[r²SCAN] ZrCl4 (zirconium tetrachloride) (P2/c) (remark: doubtful): electron effective mass = 3.22 m_e
[revTPSS] NbBGe2 (R3m) (remark: doubtful: it includes the strain energy of another functional's geometry): ΔHf = 0.1 eV atom⁻¹
[r²SCAN] CoNiSn2 (Pmm2), +2.4% uniaxial strain along [100]: total magnetic moment per atom = 0.3 μB per atom
[HSE06@PBE] TeI, sheet, +1.5% biaxial strain in its plane: valence band maximum below the vacuum level = 5.9 eV
[r²SCAN] ScNiBi (F-43m), lattice fixed to that of YNiBi: calculated direct band gap = 0.531 eV
[DFT-LDA] TiS2 (titanium disulfide) (P-3m1), (0001) in-plane biaxial strain of +1.2%: lowest ω_opt(Γ) (< 0 if imaginary) = 184.4 cm⁻¹
[HSE06@PBE] Pb2CaCl6 (I4/mmm): calculated direct band gap = 3.825 eV
[GGA-PBE] Be2TiGeO6 (R3): calculated energy gap = 3.0 eV